First-principles data

Q: What does harmonic transition-state theory on r2SCAN+rVV10//rev-vdW-DF2 give for Al(CH₃CH(CH₂)CH₃)3Cl* → Al(CH₃CH(CH₂)CH₃)3* + Cl* on the Al/Ir-terminated IrAl(110) surface (remark: the same calculation in rev-vdW-DF2 missed its lab check on barriers; a bond is so stretched that an adsorbate may be little more than its pieces; the barrier may be far too high, as the path may not begin at the reactant's lowest pose; only an estimate, as no saddle converged)?
A: The log10 k_fwd (s⁻¹) at 200 °C is 6.0, the log10 k_fwd (s⁻¹) at 300 °C is 7.0 and the log10 k_fwd (s⁻¹) at 400 °C is 7.7.

Q: What does harmonic transition-state theory on RPBE//rev-vdW-DF2 give for the surface reaction TiNI₂* + H* ⟶ TiNI* + HI* on the N/Ti-terminated TiN(100) slab (remark: only an estimate, as no saddle converged)?
A: The log10 of the forward rate coefficient in s⁻¹ per surface site at 200 °C, for unit coverages of the reactants is -8.9, the log10 of the forward rate coefficient in s⁻¹ per surface site at 300 °C, for unit coverages of the reactants is -4.9 and the log10 of the forward rate coefficient in s⁻¹ per surface site at 400 °C, for unit coverages of the reactants is -2.0.

Q: What does harmonic transition-state theory on optB88-vdW//rev-vdW-DF2 give for the elementary step SiH₂F₂* + * → SiH₂F* + F* on NiSi₂(111) with Si termination (remark: the same calculation in rev-vdW-DF2 missed its lab check on barriers)?
A: The log10 k_fwd (s⁻¹) at 200 °C is 1.6, the log10 k_fwd (s⁻¹) at 300 °C is 3.3, the log10 k_fwd (s⁻¹) at 400 °C is 4.6, the log₁₀(k_−1/s⁻¹), reverse step, per site with θ = 1 for each reacting adsorbate, T = 300 °C is -1.0 and the log10 of the probability of reaction per surface impingement from the gas at 300 °C is -9.6.

Q: What does harmonic transition-state theory on RPBE//rev-vdW-DF2 give for the surface reaction CH₃CH₂CH₃_ads → CH₃CH₂CH₂_ads + H_ads on single-crystal Mo(111) (remark: the reactant is unbound in this method, so this means little)?
A: The log10 k_fwd (s⁻¹) at 200 °C is 5.3, the log10 k_fwd (s⁻¹) at 300 °C is 6.5 and the log10 k_fwd (s⁻¹) at 400 °C is 7.4.